{"compound": "Be₂Cd₃SSe₄", "space_group": "No. 44", "method": "PET-MAD-S 1.6+D3(BJ) (machine-learned potential)", "formation energy per atom [eV/atom]": -0.80}
{"compound": "CSi₃", "space_group": "No. 115", "method": "r2SCAN", "formation energy per atom [eV/atom]": 0.18}
{"compound": "InAl3AsSb3", "space_group": "Amm2", "method": "PBEsol+D3(BJ)", "remark": "doubtful: it includes the strain energy of another functional's geometry", "formation energy per atom [eV/atom]": -0.08}
{"compound": "CoPd₄In₅", "space_group": "No. 123", "method": "PBEsol", "formation energy per atom [eV/atom]": -0.40}
{"compound": "Rb₂NbO₃F", "space_group": "No. 107", "method": "PBEsol", "formation energy per atom [eV/atom]": -2.64}
{"compound": "La2Mo2C3", "space_group": "C2/m", "method": "RPA@r2SCAN", "formation energy per atom [eV/atom]": -0.21}
{"compound": "Ru2Te", "space_group": "P63/mmc", "method": "PBEsol", "formation energy per atom [eV/atom]": 0.37}
{"compound": "Ti₂InGe", "space_group": "No. 123", "method": "MS1", "formation energy per atom [eV/atom]": -0.41}